{"formula": "a-InGaZnO4 at a low density of 4.75 g/cm³", "case": "O atom (bonded to 2 Ga and 1 Zn; 3.24 Å from the defect) at interstitial H (charge +1; as a hydroxyl; nearest metals Ga at 2.4 Å, In at 2.6 Å, Zn at 2.8 Å, Ga at 3.2 Å and Zn at 3.3 Å)", "xc": "LAK on r²SCAN geometries", "remark": "such values missed their lab check; a learned potential made the glass", "quadrupole coupling C_Q of ¹⁷O [MHz]": 4.47}